Formula  Case  Method  Remark  Result
elementary step N2H4* ⟶ NH2NH* + H* on a Ru(0001) surface precovered with trimethylenemethane, C(CH2)3, at 2.9 nm⁻²  1.02 nm² cell, tmm: trimethylenemethane  optB88-vdW//rev-vdW-DF2  the same calculation in rev-vdW-DF2 missed its lab check on clean surfaces' barriers  activation energy from the adsorbed reactant 0.76 eV; Ea of the reverse step, with the products adsorbed apart as the reference 1.33 eV; transition-state destabilization relative to the clean surface, both energies referenced to the gas (positive = less stable) 0.95 eV
reaction Cu(Me-amd)* → Cu* + Me-amd* on Al-terminated θ-CuAl2(001) precovered with 16.4 H per nm²  1.46 nm² cell, Me-amd: N,N'-dimethylacetamidinate  r²SCAN+rVV10//rev-vdW-DF2  the same calculation in rev-vdW-DF2 missed its lab check on clean surfaces' barriers; the surface itself rearranges; the layer rearranges into a higher form than its reference, and a lower one may exist; an adsorbed state may be short-lived; it may split as it lands; the saddle has no imaginary mode on a rigid slab; the search may have missed a lower arrangement of the layer; may include a further rebuilding of the surface  activation energy from the adsorbed reactant 0.13 eV
the reaction MoCl4* → MoCl3* + Cl* on Si-terminated tetragonal MoSi2(112) precovered with 7.3 H per nm²  1.24 nm² cell  r²SCAN+rVV10//rev-vdW-DF2  the same calculation in rev-vdW-DF2 missed its lab check on clean surfaces' barriers; the layer rearranges into a higher form than its reference, and a lower one may exist  activation energy from the adsorbed reactant 0.27 eV; transition-state level on the energy profile, with the gas-phase reactant as zero -1.84 eV; transition-state destabilization relative to the clean surface, both energies referenced to the gas (positive = less stable) 0.85 eV
dissociation of adsorbed IrF6 into adsorbed IrF5 and F on C2H5-precovered Al/Ir-terminated IrAl(110) (3.9 C2H5/nm²)  in-plane cell area 1.02 nm²  optB88-vdW//rev-vdW-DF2  the same calculation in rev-vdW-DF2 missed its lab check on clean surfaces' barriers  activation energy from the adsorbed reactant 0.04 eV; transition-state level on the energy profile, with the gas-phase reactant as zero -5.07 eV